First-principles data

compound; symmetry; system; method; remark; result
ordered LiGaSe0.5S1.5; #5; -; DFT (PBEsol); -; compression modulus 45 GPa
pyrite-type GeN2; -; O atom occupying a N lattice site (O_N), 1 in every 16 substituted; hybrid DFT (HSE06); doubtful: it includes the strain energy of another functional's geometry; substitution energy E_sub -0.56 eV